DFT results

Formula; Space group; System; Theory; Result
ε-FeSi-type NiSi; -; biaxial ε_∥ = +2.4%, (001) plane; CHGNet 0.3.0 (machine-learned potential); "energy difference ΔE with respect to the unstrained lattice 3.805 meV per atom; avg. in-plane stress (+ = tension) 2.032 GPa"
As2 Ga3 Sb1; P3m1; biaxial ε_∥ = +1%, (0001) plane; DFT-PBE; "energy difference ΔE with respect to the unstrained lattice 1.704 meV per atom; avg. in-plane stress (+ = tension) 1.153 GPa"
Bi2 Se1; I4_1/amd; ε_[001] = +1%, uniaxial; GFN1-xTB (tight binding); "energy difference ΔE with respect to the unstrained lattice 0.787 meV per atom; tension-positive uniaxial stress 0.794 GPa"
As4 Hf1 Zr1; Pmn2_1; biaxial ε_∥ = -3%, (100) plane; MACE-MPA-0 (machine-learned potential); "energy difference ΔE with respect to the unstrained lattice 23.56 meV per atom; avg. in-plane stress (+ = tension) -6.883 GPa"
Ba2TiSnO6; P4/mmm; +1.6% biaxial strain in the (001) plane; SCAN; "energy difference ΔE with respect to the unstrained lattice 6.838 meV per atom; avg. in-plane stress (+ = tension) 5.144 GPa"
Al5 Au1 W2; P4/mmm; biaxial ε_∥ = +1.5%, (001) plane; PET-MAD-S 1.6 (machine-learned potential); "energy difference ΔE with respect to the unstrained lattice 8.477 meV per atom; avg. in-plane stress (+ = tension) 5.563 GPa"
Bi2 S3; R-3m; ε_[11-20] = -1%, uniaxial; CHGNet 0.3.0+D3(BJ) (machine-learned potential); "energy difference ΔE with respect to the unstrained lattice 0.044 meV per atom; tension-positive uniaxial stress 0.000 GPa"
Ni7 Pd1; Pmmm; biaxial ε_∥ = -0.75%, (001) plane; SevenNet-0 (machine-learned potential); "energy difference ΔE with respect to the unstrained lattice 1.351 meV per atom; avg. in-plane stress (+ = tension) -2.533 GPa"
C1 N1 Nb1 W1; P3m1; biaxial ε_∥ = +1.5%, (0001) plane; MACE-MPA-0 (machine-learned potential); "energy difference ΔE with respect to the unstrained lattice 6.966 meV per atom; avg. in-plane stress (+ = tension) 6.661 GPa"
Nb4AsP3; C2; +0.8% biaxial strain in the (001) plane; PET-OMat-S (machine-learned potential); "energy difference ΔE with respect to the unstrained lattice 2.570 meV per atom; avg. in-plane stress (+ = tension) 3.048 GPa"
Fe6 Ge6 Nb1; P6/mmm; under +4.5% shear between [1-100] and [0001]; PET-OMat-S (machine-learned potential); "energy difference ΔE with respect to the unstrained lattice 5.944 meV per atom; τ 3.078 GPa"
NaBeSb; P63/mmc; -0.8% biaxial strain in the (0001) plane; DFT-PBEsol; "energy difference ΔE with respect to the unstrained lattice 1.648 meV per atom; avg. in-plane stress (+ = tension) -1.290 GPa"
SnGeSi2O8; Pm; -2% biaxial strain in the (010) plane; SevenNet-0 (machine-learned potential); "energy difference ΔE with respect to the unstrained lattice 9.829 meV per atom; avg. in-plane stress (+ = tension) -8.467 GPa"
Ge1 Si3; Cm; under biaxial strain of -3% in the (001) plane, other dimensions fixed; Tersoff (force field); "energy difference ΔE with respect to the unstrained lattice 28.41 meV per atom; avg. in-plane stress (+ = tension) -7.803 GPa"
Ga1 In1 N5 Sc3; I4mm; ε_[001] = +0.5%, uniaxial; SevenNet-0 (machine-learned potential); "energy difference ΔE with respect to the unstrained lattice 0.233 meV per atom; tension-positive uniaxial stress 1.313 GPa"
Ge1 Sb2 Se2 Te2; -; sheet, in-plane strain: +1.2%, biaxial; DFT-PBEsol; "energy difference ΔE with respect to the unstrained lattice 1.833 meV per atom; average in-plane stress σ_2D (+ tensile, − compressive) 1.359 N/m"
Co2 Ni1 Si3 Ti3; Amm2; ε_[100] = +1.5%, uniaxial; PET-OMat-S (machine-learned potential); "energy difference ΔE with respect to the unstrained lattice 1.343 meV per atom; tension-positive uniaxial stress 2.301 GPa"
Sc2 Se1 Te2; P-6m2; biaxial ε_∥ = -1%, (0001) plane; PET-OMAD-S (machine-learned potential); "energy difference ΔE with respect to the unstrained lattice 2.779 meV per atom; avg. in-plane stress (+ = tension) -1.539 GPa"
In1 Na1 Se2; R-3m; ε_[1-100] = +2.4%, uniaxial; DFT-PBEsol; "energy difference ΔE with respect to the unstrained lattice 2.868 meV per atom; tension-positive uniaxial stress 1.647 GPa"
brookite TiO2; Pbca; under +1.8% shear between [010] and [001]; DFT (LDA); "energy difference ΔE with respect to the unstrained lattice 1.062 meV per atom; τ 1.813 GPa"
Ge3 Si5; P3m1; biaxial ε_∥ = -2%, (0001) plane; Tersoff (force field); "energy difference ΔE with respect to the unstrained lattice 10.97 meV per atom; avg. in-plane stress (+ = tension) -4.299 GPa"
C6 Mo1 Nb1 Ru4; P-6m2; ε_[0001] = +3%, uniaxial; MACE-MPA-0 (machine-learned potential); "energy difference ΔE with respect to the unstrained lattice 14.19 meV per atom; tension-positive uniaxial stress 15.53 GPa"
CoAgCu6; P4/mmm; -2% biaxial strain in the (001) plane; EAM (force field); "energy difference ΔE with respect to the unstrained lattice 3.239 meV per atom; avg. in-plane stress (+ = tension) -2.260 GPa"
Al3 C3 Sc1; P6_3/mmc; +1% axial strain along [0001] at fixed cross-section; DFT-PBEsol; "energy difference ΔE with respect to the unstrained lattice 1.035 meV per atom; tension-positive uniaxial stress 3.001 GPa"